Computed values

Q: What does PBEsol give for GaAl$_4$P$_2$As$_3$ (Imm2)?
A: The E$_f$ is -0.45 eV atom⁻¹.

Q: What does LDA give for Ca$_2$Bi$_3$ (C2/m) (remark: doubtful: it includes the strain energy of another functional's geometry)?
A: The E$_f$ is -0.69 eV atom⁻¹.